Simulation summary

[HISS] (100)-oriented Rb2NiCl5 surface (No. 107), 14.1 Å thick film: ionization potential = 8.08 eV
[r²SCAN+rVV10] (001)-oriented layered perovskite potassium tetrafluoronickelate surface, 13.0 Å thick film (remark: not the ground state): ionization potential = 4.32 eV
[r²SCAN] (010)-oriented Cs2PbZn2S4 surface (No. 12), 4.0 Å thick film: ionization potential = 4.58 eV
[PBEsol] La2NiPtO6 (P21/c), (010) surface, 11.3 Å film: ionization potential = 5.03 eV
[WC] ZnIn4P4S (R3m), (11-20) surface, 6.2 Å film: ionization potential = 5.25 eV
[r²SCAN] Pb2Cd2S3Te (Cm), (010) surface, 4.1 Å film: ionization potential = 5.48 eV
[v2-sregTM] (001)-oriented low-cristobalite beryllium difluoride surface, 6.6 Å thick film: ionization potential = 9.50 eV
[r²SCAN] (11-20)-oriented MgHg3Te4 surface (No. 160), 9.2 Å thick film: ionization potential = 5.35 eV
[PBEsol] NaMnCl3 (R-3), (10-11) surface, 21.6 Å film: ionization potential = 5.24 eV
[TASK] Bi2Se2Te (R3m), sheet, 1 layer (remark: doubtful): ionization potential = 5.62 eV
[HSE06] (11-20)-oriented Pb3Sn2Se4Te surface (No. 160), 4.3 Å thick film: ionization potential = 5.04 eV
[PBEsol] (001)-oriented GeSi5 surface (No. 13), film thickness: 4.1 Å, termination: H: ionization potential = 5.66 eV
[HISS] CeO2, (111) film, about 9 Å thick: ionization potential = 7.78 eV
[HSE06] Bi3InS6 (P21/m), (010) surface, 6.0 Å film: ionization potential = 6.20 eV
[r²SCAN+D3(BJ)-ATM] (10-11)-oriented MgBe2N2 surface (No. 164), 11.4 Å thick film: ionization potential = 4.13 eV
[WC] (100)-oriented RbMgBi surface (No. 129), 4.9 Å thick film: ionization potential = 2.88 eV
[PBEsol] (100)-oriented MgZn2S3 surface (No. 119), 3.8 Å thick film: ionization potential = 6.28 eV
[r²SCAN] (100)-oriented Cd4ZnS5 surface (No. 44), 4.0 Å thick film: ionization potential = 6.25 eV
[r²SCAN] (11-20)-oriented Pb2SnSeTe2 surface (No. 156), 11.1 Å thick film: ionization potential = 4.70 eV
[HISS] (010)-oriented RbCl2F surface (No. 8), 9.2 Å thick film: ionization potential = 7.92 eV
[HSEsol+SOC] (100)-oriented Cu2GeSSe2 surface (No. 36), 11.5 Å thick film: ionization potential = 5.50 eV
[r²SCAN] hexagonal perovskite RbCoCl3 (P63/mmc), (11-20) surface, 13.8 Å film (remark: doubtful: the run may have ended in a false, metastable or unconverged electronic or spin state): ionization potential = 5.69 eV
[PBEsol] (010)-oriented Cs2LiSb surface (No. 63), 8.7 Å thick film: ionization potential = 1.56 eV
[HSE06] (100)-oriented In2Al3N5 surface (No. 5), 3.6 Å thick film: ionization potential = 5.14 eV